{"formula": "2H-WS2 (P63/mmc) containing 2.3×10²¹ cm⁻³ substitutional Cl_S defects (6.25% of S sites)", "case": "bulk vdW solid, neutral dopant array, undoped-host lattice parameters from r2SCAN+rVV10, site point group 3m, SOC off", "xc": "LAK on r²SCAN+rVV10 geometries", "remark": "not checked against measurements; another form is close in energy, and other methods may prefer it; its carriers are neither clearly free nor bound", "Cl-projected weight of the conduction-band edge [%]": 3.9, "conduction band edge spin splitting (minority minus majority) [eV]": 0.131}